First-principles data

With DFT-r2SCAN, we obtain for Ir self-interstitial diffusion along the Σ5(310)[001] symmetric tilt grain boundary of CsCl-type IrAl (remark: not checked against measurements) an energy barrier to migration along [001] of 2.30 eV.
Calculations on vacancy-assisted ruthenium migration in niobium mononitride (space group P-6m2, hexagonal) (substitutional on the N site, paired with V_N) with RPBE on r2SCAN geometries (remark: not checked against measurements; a lower path may be missing; activation energies built on it missed their lab check) yield a migration barrier within the (001) plane of 3.11 eV and a highest saddle-point energy for solute jumps, relative to the most stable solute–vacancy pair of 2.00 eV.
With RPBE on r2SCAN geometries, we obtain for vacancy-assisted gold migration in titanium disilicide (space group Fddd, orthorhombic) (substituting for Si, as a complex with a vacant Si site, axes ordered a < b < c) (remark: not checked against measurements; activation energies built on it missed their lab check) a migration barrier within the (001) plane of 1.23 eV, an upper bound on the 3D migration barrier of 1.25 eV and a highest saddle-point energy for solute jumps, relative to the most stable solute–vacancy pair of 0.99 eV.
With DFT-PBEsol, we obtain for N migration by the vacancy mechanism in monoclinic ZrO2 (space group P21/c) (path: the lowest for long-range travel within one plane, on O's site, paired with a vacancy of O, charge +1) (remark: not checked against measurements) an activation energy for migration of 2.04 eV.
Calculations on an adsorbed Al atom on the mixed Al/Cu termination of C2/m CuAl(100) (most stable ideal bulk termination, β = 125° cell setting) with RPBE (remark: the same calculation in r2SCAN missed its lab check on pure metals' adatoms; this ideal face wouldn't be stable in equilibrium) yield a migration energy barrier in the [0-10] direction of 0.21 eV and a diffusion activation energy Q = E_f + Em along [0-10], stoichiometric crystal at 300 °C of 0.59 eV.
With DFT-PBEsol, we obtain for diffusion of the pair of substitutional Fe and a vacancy on Ti sites along the Σ5 (310)[001] symmetric tilt grain boundary in rock-salt TiN (remark: not checked against measurements) an energy barrier to migration along [001] of 3.24 eV, an energy barrier to migration along [1-30] of 3.15 eV, a lowest-direction migration energy relative to bulk of 0.00 eV and a migration barrier in the easiest direction minus the bulk's, plus the segregation energy of -1.33 eV.
With DFT-r2SCAN, we obtain for fluorine diffusing interstitially in CaF2-type nickel disilicide (path: the lowest for long-range travel) (remark: not checked against measurements) an activation energy for migration of 1.02 eV, a migration volume (positive if pressure raises the barrier) of 6.9 Å3, a lowest slope of migration energy vs. tensile biaxial strain in the (001) plane among hop orientations of -128 meV/%, a dE_m/dε for in-plane biaxial strain, (001) plane (ε > 0 in tension, max. over orientations) of 14 meV/%, a min. dE_m/dε over orientations (uniaxial stress ∥ [100], tensile ε > 0) of -46 meV/% and an upper limit over orientations of the slope of hopping barrier versus tensile strain, uniaxial loading along [100] of 37 meV/%.
Calculations on Al_ads on Al-terminated D0_22-Al3V(101) (unreconstructed surface, lowest-energy termination) with DFT-r2SCAN (remark: this method missed its lab check on pure metals' adatoms; uses lower magnetic states in which it wasn't relaxed; this ideal face wouldn't be stable in equilibrium) yield a migration energy barrier in the [010] direction of 0.82 eV and a hopping barrier across [010] of 1.34 eV.
With RPBE, we obtain for atomic aluminum adsorbed on the Al-terminated (001) surface of AuAl in the P21/m structure (most stable ideal bulk termination, β = 92° cell setting) (remark: the same calculation in r2SCAN missed its lab check on pure metals' adatoms; its lowest form is Al on Au's site plus Au adatom; this ideal face wouldn't be stable in equilibrium) a migration energy barrier in the [010] direction of 0.31 eV, a saddle-point energy for hopping along [010], referenced to the unreconstructed defect of 0.22 eV, a hopping barrier across [010] of 0.63 eV and a height of the saddle point above the unreconstructed defect for motion across [010] of 0.54 eV.
With PBEsol on r2SCAN geometries, we obtain for vacancy-assisted molybdenum migration in tantalum metal (space group Im-3m, cubic) (substitutional on the Ta site, paired with V_Ta) (remark: not checked against measurements) a migration barrier in all three dimensions of 1.34 eV, a highest saddle-point energy for solute jumps, relative to the most stable solute–vacancy pair of 1.34 eV and a solute–vacancy binding energy (positive = attractive) of 0.11 eV.
Calculations on Lu_Si-V_Si pair in lutetium monosilicide (space group Cmcm, orthorhombic) with DFT-r2SCAN (remark: this method missed its lab check on diffusion in compounds) yield a migration barrier along the a axis of 3.54 eV, a total activation enthalpy of diffusion along [100], ΔHf + ΔHm, at stoichiometry and 300 °C of 8.67 eV, an activation energy for migration along [001] of 2.34 eV, an activation energy for diffusion along c (formation + migration), stoichiometric crystal at 300 °C of 7.47 eV and a migration barrier along the c axis relative to the lowest metastable state on the path of 1.03 eV.
With RPBE on r2SCAN geometries, we obtain for tungsten diffusing interstitially in niobium subnitride (space group P-31m, trigonal) (remark: not checked against measurements; a lower, disordered structure isn't counted; a lower path may be missing) a migration barrier within the (001) plane of 1.13 eV, an upper bound on the 3D migration barrier of 1.28 eV and a dissolution energy of W at the rate-limiting saddle point (reference: bulk tungsten) of 8.56 eV.
Calculations on chromium diffusing interstitially in hafnium zirconate (space group Pc, monoclinic) (an ordered alloy, path: the lowest for long-range travel along one line, charge 0) with DFT-HSE06 (remark: a change of spin could lower the barrier; not checked against measurements) yield an activation energy for migration of 2.43 eV.
With RPBE, we obtain for the Nb adatom on Al/Nb-terminated D022 Al3Nb(112) (ideal bulk termination) (remark: the same calculation in r2SCAN missed its lab check on pure metals' adatoms; its lowest form is Nb on Al's site plus Al adatom; a lower path may exist; uses lower magnetic states in which it wasn't relaxed) a migration energy barrier in the [11-1] direction of 1.37 eV, a diffusion activation energy Q = E_f + Em along [11-1], stoichiometric crystal at 300 °C of 3.40 eV, a migration barrier along [11-1] relative to the lowest metastable state on the path of 0.65 eV, a hopping barrier across [11-1] of 1.38 eV, a diffusion activation energy Q = E_f + Em across [11-1], stoichiometric crystal at 300 °C of 3.41 eV and an Em across [11-1] (from the lowest metastable state on the path) of 0.56 eV.
With RPBE on r2SCAN geometries, we obtain for Al migration by the vacancy mechanism in Nb (space group Im-3m) (on Nb's site, paired with a vacancy of Nb) (remark: not checked against measurements) a migration barrier in all three dimensions of 0.74 eV, a highest saddle-point energy for solute jumps, relative to the most stable solute–vacancy pair of 0.74 eV and a solute–vacancy binding energy (positive = attractive) of 0.27 eV.
With DFT-r2SCAN, we obtain for vacancy-assisted indium migration in tungsten silicide (space group I4/mmm, tetragonal) (substitutional on the Si site, paired with V_Si) (remark: not checked against measurements; activation energies built on it missed their lab check) a migration barrier within the (001) plane of 0.89 eV, an upper bound on the 3D migration barrier of 1.79 eV and a highest saddle-point energy for solute jumps, relative to the most stable solute–vacancy pair of 0.53 eV.
With RPBE on r2SCAN geometries, we obtain for vacancy-assisted tin migration in nickel monosilicide (space group Pnma, orthorhombic) (replacing silicon, paired with a silicon vacancy, b the shortest and c the longest axis) (remark: not checked against measurements; an upper bound; activation energies built on it missed their lab check) an activation energy for migration in the [010] direction of 1.40 eV, an upper bound on the 3D migration barrier of 1.63 eV and a highest saddle-point energy for solute jumps, relative to the most stable solute–vacancy pair of 0.51 eV.
With RPBE on r2SCAN geometries, we obtain for vacancy-assisted silver migration in titanium trialuminide (space group I4/mmm, tetragonal) (substitutional on the Al site, paired with V_Al) (remark: not checked against measurements; activation energies built on it missed their lab check) a migration barrier within the (001) plane of 1.05 eV, an upper bound on the 3D migration barrier of 1.62 eV and a highest saddle-point energy for solute jumps, relative to the most stable solute–vacancy pair of 1.05 eV.
Calculations on a monovacancy in copper (space group Fm-3m, cubic) with RPBE (remark: the same calculation in r2SCAN missed its lab check on diffusion in compounds, but not in pure metals) yield an activation energy for migration of 0.69 eV and an E_f + Em of 1.68 eV.
With optB86b-vdW on r2SCAN geometries, we obtain for Cu migration by the interstitial mechanism in V2N (space group P-31m) (remark: not checked against measurements) a migration barrier within the (001) plane of 1.06 eV, a migration barrier in all three dimensions of 2.13 eV and a dissolution energy of Cu at the rate-limiting saddle point (reference: bulk copper) of 5.79 eV.
With optB86b-vdW on r2SCAN geometries, we obtain for vacancy-assisted sodium migration in nickel monoaluminide (space group Pm-3m, cubic) (substitutional on the Ni site, paired with V_Ni) (remark: not checked against measurements; an upper bound; activation energies built on it missed their lab check) a migration barrier in all three dimensions of 2.56 eV and a highest saddle-point energy for solute jumps, relative to the most stable solute–vacancy pair of 1.14 eV.
With PBEsol on r2SCAN geometries, we obtain for vacancy-assisted cobalt migration in tantalum mononitride (space group P-6m2, hexagonal) (substitutional on the N site, paired with V_N) (remark: not checked against measurements; a lower path may be missing; activation energies built on it missed their lab check) a migration barrier within the (001) plane of 3.38 eV and a highest saddle-point energy for solute jumps, relative to the most stable solute–vacancy pair of 3.38 eV.
Calculations on diffusion of the Si vacancy along the coincidence interface of C54 TiSi2(001) with bcc Ta(110) (matched at 6:15 surface cells, rotated by 10.7°, Ta strained by 1.6% and 0.2%, with a the shortest axis and c the longest) with DFT-PBEsol (remark: the same calculation in r2SCAN missed its lab check; an idealized interface) yield an energy barrier to migration along [110] of 1.92 eV, an Ea for in-plane migration perpendicular to [110] of 1.92 eV, a lowest-direction migration energy relative to bulk of 1.44 eV and a migration barrier in the easiest direction minus the bulk's, plus the segregation energy of -0.63 eV.
Calculations on an isolated La adatom on C15-type Al2La(331) with La termination (unreconstructed surface, lowest-energy termination) with RPBE (remark: the same calculation in r2SCAN missed its lab check on pure metals' adatoms; its lowest form is La on Al's site plus Al adatom; uses lower magnetic states in which it wasn't relaxed; this ideal face wouldn't be stable in equilibrium) yield a migration energy barrier in the [-110] direction of 0.75 eV and a saddle-point energy for hopping along [-110], referenced to the unreconstructed defect of 0.73 eV.
With DFT-PBEsol, we obtain for Si_Sc-V_Sc pair in scandium monosilicide (space group Cmcm, orthorhombic) (remark: the same calculation in r2SCAN missed its lab check on diffusion in compounds; its lowest form is 2 × Sc vacancy plus Si interstitial; a lower path may exist) a migration barrier along the a axis of 1.76 eV, a total activation enthalpy of diffusion along [100], ΔHf + ΔHm, at stoichiometry and 300 °C of 6.44 eV, an a-direction migration barrier Em (reference: lowest metastable intermediate on the path) of 1.69 eV, an Esp − E_unrec (∥ a), saddle point minus unreconstructed defect of 1.76 eV, a b-axis migration barrier of 1.98 eV and an activation energy Q for diffusion ∥ b, defect formation energy plus migration barrier, stoichiometric compound at 300 °C of 6.66 eV.
With PBEsol on r2SCAN geometries, we obtain for vacancy-assisted silicon migration in tungsten monocarbide (space group P-6m2, hexagonal) (substitutional on the C site, paired with V_C) (remark: not checked against measurements; activation energies built on it missed their lab check) a migration barrier within the (001) plane of 3.31 eV, an upper bound on the 3D migration barrier of 6.61 eV and a highest saddle-point energy for solute jumps, relative to the most stable solute–vacancy pair of 2.26 eV.
Calculations on adsorbed atomic Pt on the Si-terminated surface of (001)-oriented I4/mmm Pt2Si (unreconstructed surface, lowest-energy termination) with DFT-PBEsol (remark: the same calculation in r2SCAN missed its lab check on pure metals' adatoms; this ideal face wouldn't be stable in equilibrium) yield a hopping barrier of 0.53 eV and a diffusion activation energy Q = E_f + Em, stoichiometric crystal at 300 °C of 1.10 eV.
With DFT-r2SCAN, we obtain for zinc diffusing interstitially in tungsten mononitride (space group Pm-3m, cubic) (remark: not checked against measurements) a migration barrier in all three dimensions of 5.31 eV and a dissolution energy of Zn at the rate-limiting saddle point (reference: bulk zinc) of 6.86 eV.
With RPBE on r2SCAN geometries, we obtain for Mn migration by the vacancy mechanism in Al3Sc (space group Pm-3m) (on Al's site, paired with a vacancy of Al) (remark: not checked against measurements; activation energies built on it missed their lab check) a migration barrier in all three dimensions of 1.12 eV and a highest saddle-point energy for solute jumps, relative to the most stable solute–vacancy pair of 1.12 eV.
With DFT-HSE06, we obtain for copper diffusing interstitially in hafnium dioxide (space group Pca2_1, orthorhombic) (path: the lowest for long-range travel along one line, charge +1) (remark: not checked against measurements) an activation energy for migration of 1.19 eV, a migration volume (positive if pressure raises the barrier) of 3.4 Å3, a dE_m/dε for in-plane biaxial strain, (001) plane (ε > 0 in tension) of -88 meV/% and a slope of the hopping barrier versus tensile strain for uniaxial loading along [100] of -70 meV/%.
Calculations on Ru migration by the vacancy mechanism in Mo (space group Im-3m) (path: the lowest for long-range travel, on Mo's site, paired with a vacancy of Mo) with DFT-PBEsol yield an activation energy for migration of 1.19 eV.
Calculations on an adsorbed Si atom on Si/Ti-terminated TiSi(010) (FeB structure) (ideal bulk termination) with RPBE (remark: the same calculation in r2SCAN missed its lab check on pure metals' adatoms; this ideal face wouldn't be stable in equilibrium) yield a migration energy barrier in the [001] direction of 1.68 eV and a hopping barrier across [001] of 0.53 eV.